Computed values

CuFe2Ti3(PO4)6 (P1, #1) by r²SCAN+U shifted to the HSE06 gap -> calculated absorption onset energy minus bandgap 0.67 eV, direct absorption onset at α = 10 μm⁻¹ 4.58 eV, direct optical absorption coefficient α at λ = 589 nm 0.00 per μm, photovoltaic efficiency limit of a 0.5 μm film from direct optical transitions 3.5 %
Li2PbGeO4 (Pmn21, #31) by r²SCAN -> CBM effective mass 0.68 m0
Ca2HfTaN4 (P2/m) by r²SCAN -> width of the energy range where the principal components of Re ε differ in sign 0.00 eV, absorptive part ε_2 of the interband dielectric function averaged from 800 to 2500 nm 1.2
Sr2Pd2Ga (C2/c) by r²SCAN -> interband contribution to ε_2 at 3 eV 6.4, interband contribution to ε_2 at 5 eV 4.8